Simulation summary

Within TM, a B atom occupying a C lattice site in Ti3PtC2 [No. 194] (1 out of 16) is found to have a mean density of states in a window of roughly ±0.4 eV centred on EF of 0.544 states/eV per atom.

Within rev-vdW-DF2, a neutral Al interstitial in La2Ir3PdAl4 [P-4m2] (40-atom cell) is found to have a mean density of states in a window of roughly ±0.4 eV centred on EF of 0.607 states/eV per atom.

Within r²SCAN+rVV10, a neutral S vacancy in Zr3N2S [No. 194] (simulation box of 48 atoms) is found to have a mean density of states in a window of roughly ±0.4 eV centred on EF of 0.337 states/eV per atom.

As3Se4 [No. 12] was studied in OFR2, where its mean density of states in a window of roughly ±0.4 eV centred on EF equals 0.195 states/eV per atom.

An Ir atom occupying a Rh lattice site in RhPd2 [No. 139] (1 out of 9) was studied in r²SCAN, where its mean density of states in a window of roughly ±0.4 eV centred on EF equals 1.061 states/eV per atom, its DOS spin polarization near EF equals -26.22 %, its net magnetic moment of the simulation cell (spin only) equals 18.67 μB and its highest spin magnetic moment among all atomic sites equals 1.289 μB.

A Co atom occupying a Pt lattice site in Pt3In8Ga [No. 221] (1 out of 6) was studied in GGA-PBEsol, where its mean density of states in a window of roughly ±0.4 eV centred on EF equals 0.408 states/eV per atom.

Within LDA, a Ge atom occupying a Si lattice site in VSi2 [No. 139] (1 out of 18) is found to have a mean density of states in a window of roughly ±0.4 eV centred on EF of 0.438 states/eV per atom.

ScNi2 [No. 227] was studied in revTPSS (remark: doubtful: the average over energy may be far from the value at the Fermi level itself, and can even change the other way), where its mean density of states in a window of roughly ±0.4 eV centred on EF equals 0.811 states/eV per atom.

A neutral In vacancy (6-fold site) in BaIn4Sb2 [No. 12] (simulation box of 28 atoms) was studied in GGA-PBEsol (remark: doubtful: the average over energy may be far from the value at the Fermi level itself, and can even change the other way), where its mean density of states in a window of roughly ±0.4 eV centred on EF equals 0.420 states/eV per atom.

A Sb atom occupying a S lattice site in Na2CoS2 [No. 72] (1 out of 12) was studied in GGA-PBEsol, where its mean density of states in a window of roughly ±0.4 eV centred on EF equals 0.644 states/eV per atom, its DOS spin polarization near EF equals -30.51 %, its net magnetic moment of the simulation cell (spin only) equals 11.85 μB and its highest spin magnetic moment among all atomic sites equals 2.050 μB.

Within r²SCAN+SOC, a neutral In-on-P antisite defect (site 4 of 4) in InAl5P4Sb2 [No. 156] (simulation box of 48 atoms) is found to have a mean density of states in a window of roughly ±0.4 eV centred on EF of 0.134 states/eV per atom.

A Sb atom occupying a Sn lattice site in Rh4Zn2SnSi [No. 123] (1 out of 4) was studied in GGA-PBEsol, where its mean density of states in a window of roughly ±0.4 eV centred on EF equals 0.327 states/eV per atom.

Pb substituting for In (14-fold site) in SrSc2In3 [P4/mmm] (1 in 12) was studied in GGA-PBEsol, where its mean density of states in a window of roughly ±0.4 eV centred on EF equals 0.756 states/eV per atom.

Within GGA-PBEsol, ScCu4Sn [No. 216] is found to have a mean density of states in a window of roughly ±0.4 eV centred on EF of 0.577 states/eV per atom.

NbW2AlN4 [No. 6] was studied in rev-vdW-DF2, where its mean density of states in a window of roughly ±0.4 eV centred on EF equals 0.382 states/eV per atom.

Within GGA-PBEsol, a neutral Ni vacancy in NiCo2S4 [Fd-3m] (28-atom cell) is found to have a mean density of states in a window of roughly ±0.4 eV centred on EF of 0.578 states/eV per atom.

Within GGA-PBEsol, a neutral N vacancy in Y2SnN [R-3m] (28-atom cell) is found to have a mean density of states in a window of roughly ±0.4 eV centred on EF of 0.408 states/eV per atom.

Within vdW-DF2, a neutral O interstitial in La2PdCu3As4 [P-4m2] (30-atom cell) is found to have a mean density of states in a window of roughly ±0.4 eV centred on EF of 0.311 states/eV per atom.

The neutral Se self-interstitial in In3SbSe2 [No. 139] (simulation box of 30 atoms) was studied in HISS, where its mean density of states in a window of roughly ±0.4 eV centred on EF equals 0.250 states/eV per atom.

A Pd atom occupying a Ni lattice site in TaNi [No. 194] (1 out of 18) was studied in r²SCAN+rVV10, where its mean density of states in a window of roughly ±0.4 eV centred on EF equals 1.022 states/eV per atom.

Within GGA-PBEsol, S substituting for O in Ca6In2O [Fm-3m] (1 in 4) (remark: doubtful) is found to have a mean density of states in a window of roughly ±0.4 eV centred on EF of 0.716 states/eV per atom.

Within HSE03, L10 VIr (remark: doubtful: the cell's symmetry or starting geometry may have kept it from a lower structure) is found to have a mean density of states in a window of roughly ±0.4 eV centred on EF of 0.836 states/eV per atom.

Within HSE, Y4Ni2Ru2Ga [No. 8] is found to have a mean density of states in a window of roughly ±0.4 eV centred on EF of 0.502 states/eV per atom.

The neutral Y self-interstitial in Y4FeGa12 [No. 229] (simulation box of 34 atoms) was studied in r²SCAN, where its mean density of states in a window of roughly ±0.4 eV centred on EF equals 0.349 states/eV per atom, its DOS spin polarization near EF equals -16.14 % and its highest spin magnetic moment among all atomic sites equals 2.002 μB.